Crystal; System; Method; Remark; log10 of the uptake selectivity for Ru(0001) over HfO2 (ratio of rates) at 250 °C
bare Ru(0001) versus amorphous HfO2 with 6.7 OH per nm²; "initial uptake of trichloro(cyclopentadienyl)hafnium after the inhibitor (dimethylamino)trimethylsilane (100 Pa; a layer with a one-molecule gap in each cell wherever it stays), precursor at 10 Pa"; transition-state theory on optB88-vdW//r2SCAN+rVV10 (no better than guessing on published processes); "r2SCAN+rVV10 missed its lab check on sticking probabilities; first steps on ideal surfaces, not a film's selectivity; one patch of a glass that a learned potential made; this approach missed its lab check on selectivity; uptake on HfO2 is rough; uptake on Ru(0001) may be too high"; 3.3